{"compound": "(100)-oriented freestanding β-Ga2O3 (C2/m) film 4 cation layers thick", "system": "indexed with a = 12.2 Å, b = 3.0 Å, c = 5.8 Å, no adsorbates", "method": "r2SCAN+rVV10", "remark": "the same calculation in HSE06 missed its lab check; the k-mesh can miss a band edge", "ionization energy from the bulk VBM averaged over both surfaces [eV]": 7.35}
{"compound": "wurtzite Al0.67Sc0.33N with P on 4.17% of the anion sites", "system": "stress-free, one quasi-random Al32Sc16P2N46 cell", "method": "r²SCAN", "ε_11^S (static, ⊥ c)": 9.89, "static dielectric constant along c at fixed strain": 12.92}